Computed values

hydroxylated m-HfO₂(1̄11) with 2.3 terminal and 2.3 bridging OH groups per nm², band of the skeletal bend at C bonded to Mo and O (mixed with the skeletal bend at Mo bonded to five C and O; the 3rd highest in wavenumber of 4 such; one mode per cell) at the reacting site after the step Mo(CO)6 → Mo(CO)5* + CO, lateral cell size 1.3 nm² by GGA-PBEsol (remark: such values missed their lab check in r2SCAN+rVV10; the product may have lower forms) -> ν̃_harm 390 cm⁻¹
amorphous SiO₂ surface with 4.1 OH groups per nm², band of the O-H stretch of hydrogen-bonded OH bonded to Si (one mode per cell) at the reacting site after the step O-H* + O-HfI3* → (O)2HfI2* + HI (earlier: HfI4 binds at O-H and loses I as HI), lateral cell size 1.5 nm² by r2SCAN+rVV10 (remark: such values missed their lab check in r2SCAN+rVV10; one small patch, and a learned potential made the glass; the product may have lower forms) -> ν̃_harm 3566 cm⁻¹, harmonic freq. (deuterated, H → D) 2601 cm⁻¹
β-Si₃N₄(0001) (NH₂: 6.0 nm⁻², NH: 6.0 nm⁻²), band of the wag of NH2 bonded to Hf and Si (the lower in wavenumber of 2 such; one mode per cell) at the reacting site after the step N-H* + N-HfCl3* → (N)2HfCl2* + HCl (earlier: HfCl4 binds at N-H and loses Cl as HCl), lateral cell size 1.5 nm² by r2SCAN+rVV10 (remark: such values missed their lab check in r2SCAN+rVV10; the product may have lower forms; less sure, as it couples to atoms that were held) -> ν̃_harm 768 cm⁻¹, harmonic freq. (deuterated, H → D) 594 cm⁻¹
Mo(110) bearing 0.5 ML O at threefold hollow sites in a (2×1) arrangement, gain peak (mostly the C-H stretch of CH3 bonded to N; the higher in wavenumber of 2 such) in the infrared difference spectrum (after less before, reacting groups only, field normal to the surface, 20 cm-1 line width) of the step SiMe3(NMe2) → SiMe3* + NMe2*, lateral cell size 1.1 nm² by r2SCAN+rVV10 (remark: such values missed their lab check in r2SCAN+rVV10; the product may have lower forms) -> ν̃_harm 2995 cm⁻¹
zinc-blende AlAs (F-43m), O on As's site next to Si on Al's site, charge 0, C3v symmetry, local vibrational mode: the 2nd highest of 8, mostly of atoms other than the defect's O and Si by HSE06 at r2SCAN's lattice (remark: may lie within the host's longitudinal optical band) -> harmonic vibrational frequency (64-site supercell, single k-point) 417 cm⁻¹
w-AlN, Y_Al–Hᵢ complex, charge -1, Cs symmetry, local vibrational mode: the highest of 3, mainly a stretch of Y-H by HSE06 at r2SCAN's lattice -> ν_harm 1762 cm⁻¹
alpha-Al₂O₃, C_Al–V_Al complex, charge +2, C1 but nearly C3 symmetry, local vibrational mode: the 3rd highest of 3, mostly of atoms other than the defect's C by HSE06 at r2SCAN's lattice (remark: its lab check passed, but had no case like this; the ground state's spin is unsure) -> ν_harm 1120 cm⁻¹
(110)-oriented silicon with hydrogen surface termination outside the reaction site, band of the bend of SiH bonded to three Si (the lower in wavenumber of 2 such; 2 modes per cell) at the reacting site after the step Ge2H6(g) → GeH3* + GeH3* (at two bonded surface atoms (bare Si and bare Ge)), lateral cell size 1.3 nm² by rev-vdW-DF2 (remark: the product may have lower forms) -> harmonic freq. (intensity-weighted avg.) 590 cm⁻¹
clean Ru(0001), band of the rock of CH3 bonded to N (the 2nd highest in wavenumber of 3 such; one mode per cell) at the reacting site before the step NMe2* → NMe* + CH3* (earlier: NMe2 is adsorbed alone), lateral cell size 1.0 nm² by GGA-PBEsol (remark: such values missed their lab check in r2SCAN+rVV10) -> ν̃_harm 1058 cm⁻¹
clean Ge(001)-(2×1) surface, band of the antisymmetric As-H stretch of AsH2 bonded to Ge (one mode per cell) at the reacting site after the step AsH3(g) → AsH2* + H* (at the two atoms of one dimer (bare Ge and bare Ge)), lateral cell size 2.6 nm² by rev-vdW-DF2 (remark: the product may have lower forms) -> ν̃_harm 2053 cm⁻¹
clean Cu(100), band of the symmetric C-H stretch of CH3 bonded to N (2 modes per cell) at the reacting site after the step SiMe3(NMe2) → SiMe3* + NMe2*, lateral cell size 1.0 nm² by r2SCAN+rVV10 (remark: such values missed their lab check in r2SCAN+rVV10; the product may have lower forms) -> harmonic freq. (intensity-weighted avg.) 2885 cm⁻¹, anharmonicity-corrected wavenumber (Morse model) 2732 cm⁻¹, harmonic freq. (deuterated, H → D) 2076 cm⁻¹
wurtzite GaN (P63mc), Na on Ga's site, charge 0, Cs but nearly C3v symmetry, local vibrational mode: the highest of 4, mainly a stretch of N-Na, in a phonon gap by r²SCAN (remark: its lab check passed, but had no case like this; a nearby empty level may soften the modes too much) -> ν_harm 503 cm⁻¹, harmonic wavenumber after ¹⁴N → ¹⁵N isotope substitution at an N site 2.19 Å from the defect Na atom 493 cm⁻¹
ordered Hf₀.₅Zr₀.₅O₂ (Pc), Al_Hf–C_O complex, polar orthorhombic phase, Hf and Zr in alternate (001) planes, charge +3, at a 3-fold site of O, C1 symmetry, local vibrational mode: the 2nd highest of 3, an asymmetric O-C-O stretch by r²SCAN (remark: its lab check passed, but had no case like this) -> ν_harm 1276 cm⁻¹, harmonic wavenumber ν̃ with the defect's carbon-12 atom replaced by carbon-13 1243 cm⁻¹, harmonic vibrational frequency with ¹⁸O substituted for ¹⁶O at an O site 1.30 Å from the defect C atom 1258 cm⁻¹
zinc-blende GaAs (F4̄3m), N_As–Te_As complex, charge +1, Cs symmetry, local vibrational mode: the 3rd highest of 3 by PBEsol at r2SCAN's lattice -> harmonic vibrational frequency (64-site supercell, single k-point) 424 cm⁻¹
4H-SiC, defect pair of antisite Si on the C sublattice and a vanadium substitutional on Si, 4H polytype, charge +3, Cs symmetry, local vibrational mode: the 3rd highest of 4, mostly of atoms other than the defect's Si, in a phonon gap by HSE06 at r2SCAN's lattice (remark: its lab check passed, but had no case like this) -> ν_harm 701 cm⁻¹